Calculated properties

r²SCAN+rVV10 gives La4PNSe2 [P2/m] a L* (CIELAB colour) of 50, an a* of -10, a CIE 1976 b* coordinate of -13 and a C* (CIELAB color) of 16.
r²SCAN+U gives K2PuO4 [I4/mmm] a largest sphere-integrated spin magnetisation of 1.86 μ_B.
r²SCAN+U gives LiCu2MnCl6 [C2/c] a plasma energy of 0.67 eV, an RMS Fermi velocity of 1.47 ×10⁵ m/s, a bulk resistivity × electron mean free path of 180 ×10⁻¹⁶ Ω m², a min. plasma freq. of 0.16 eV, a maximum Drude plasma frequency of 1.13 eV and a ρ × λ (best axis) of 64.6 ×10⁻¹⁶ Ω m².
r2SCAN meta-GGA predicts that MnBaLiH6 [P-6m2] has a saturation magnetic polarisation Js of 0.35 T and a spin polarization of the density of states at the Fermi level of -13 %.
r²SCAN+U gives cubic Mn7CaO12 a plasma energy of 2.83 eV, an RMS Fermi velocity of 5.06 ×10⁵ m/s, a bulk resistivity × electron mean free path of 31.3 ×10⁻¹⁶ Ω m² and a spin polarization of the current of 100 %.
r²SCAN+rVV10 shifted to the HSE06 gap predicts that C14H16FN5O3 [P-1] has a refractive index in the long-wavelength limit of 1.83, an ε∞ of 3.35, an index of refraction at 589 nm of 1.92, a static electronic birefringence of 0.514, an optical birefringence at 589 nm of 0.646 and an Abbe number of 11.
r2SCAN meta-GGA gives AuPdSb4 [P21/c] an elastic stiffness C44 of 30.0 GPa, an elastic stiffness C55 of 30.3 GPa, an elastic stiffness C66 of 30.1 GPa, an elastic stiffness C15 of -1.5 GPa, an elastic stiffness C25 of 0.1 GPa and an elastic stiffness C35 of -0.6 GPa.
r2SCAN meta-GGA predicts that SnAg4F10 [I4/m] has a plasma energy of 0.49 eV, an RMS Fermi velocity of 0.54 ×10⁵ m/s, a bulk resistivity × electron mean free path of 128 ×10⁻¹⁶ Ω m², a min. plasma freq. of 0.19 eV, a maximum Drude plasma frequency of 0.81 eV and a ρ × λ (best axis) of 51.4 ×10⁻¹⁶ Ω m².